Computed values

interface of MgS with Al0.5In0.5P on GaAs(110) by HSE06 + SOC → valence band offset Ev(first layer) − Ev(second layer) -1.997 eV, theoretical Eg(first layer) 4.532 eV, theoretical Eg(second layer) 2.168 eV
crystalline Ni gate electrode on a-Al2O3, with 2 interfacial O atoms per nm² by r²SCAN (remark: a learned potential made the glass) → separated-electrode WF 5.495 eV, unrelaxed work of separation 1.974 J/m2
Y2SiO5(20-1)/WSe2(0001) junction by r2SCAN+rVV10 with HSE06 band edges → valence band offset Ev(film) − Ev(substrate) -2.12 eV, conduction band offset Ec(film) − Ec(substrate) 3.02 eV
HfS2(0001) on PbS(111) by r2SCAN+rVV10 → work of interfacial separation 0.23 J/m2, shortest interfacial contact distance 3.14 angstrom, interfacial dipole 1.07 eV
interface of Ga0.625Al0.375As with Al0.375In0.625P on GaAs(001) by HSE06 + SOC → conduction band offset Ec(second layer) − Ec(first layer) -0.044 eV, valence band offset Ev(first layer) − Ev(second layer) 0.417 eV, theoretical Eg(first layer) 1.812 eV, theoretical Eg(second layer) 2.185 eV
crystalline Ta3MoC4 gate electrode on a-ZrO2, with 7 interfacial O atoms per nm² by r²SCAN (remark: a learned potential made the glass) → separated-electrode WF 5.550 eV
Ge substituting for Si at the NiSi(001)/Si(001) interface, 1.12·10¹⁴ at./cm² by HSE06 (remark: an idealized interface; the same calculation in r2SCAN failed its lab check) → change in the conduction-band Schottky barrier with dopant segregation (doped − undoped) -0.01 eV
Fm-3m GeTe(100) on P42/mnm MgF2(100) by r2SCAN+rVV10 → work of interfacial separation 0.23 J/m2, shortest interfacial contact distance 3.23 angstrom, interfacial dipole -0.33 eV
NbNi3/Ga2AsSb(001) interface by r²SCAN → interfacial energy per unit area (γ_int) 0.93 J/m2
InGaP2(001) [zincblende (100)]/PrOCl(001) junction by r2SCAN+rVV10 with HSE06 band edges (remark: 4f levels left out) → valence band offset Ev(film) − Ev(substrate) 2.66 eV, conduction band offset Ec(film) − Ec(substrate) -1.45 eV
CaF2(111) on Ti(0001) by r2SCAN+rVV10 (remark: this method missed its lab check) → out-of-plane static permittivity of the film's bulk crystal 7.05, clamped-ion bulk permittivity of the film material in the film thickness direction 2.20
Sb in place of Si at the interface of C49-TiSi2(131) on Si(111), 1.3×10¹⁴ per cm² by r²SCAN (remark: an idealized interface; this method failed its lab check) → electron Schottky barrier height 0.53 eV, p-type Schottky barrier height 0.25 eV
TaN(10-10) (P-6m2)/Cs2TeCl6(100) Schottky contact by r2SCAN+rVV10 with HSE06 band edges (remark: this method failed a lab check: a barrier's change between two metals on one substrate) → n-type Schottky barrier height 2.64 eV, p-type Schottky barrier height 0.55 eV
Zr5Te4(110) on ZrSiO4(110) by r2SCAN+rVV10 (remark: this method failed a lab check: work of separation) → work of interfacial separation 0.71 J/m2
interface of Y0.5La0.5LuO3 with LaIn0.25Sc0.75O3 on LaIn0.25Sc0.75O3(001) by a dielectric-dependent hybrid + SOC (remark: this method failed a lab check: barrier for electrons) → conduction band offset Ec(second layer) − Ec(first layer) -0.485 eV
a-B0.6Hf0.4O1.03N0.44/4H-SiC interface by r²SCAN (remark: a learned potential made the glass) → density of the insulating layer 5.275 g/cc, ε_inf (insulator) 3.510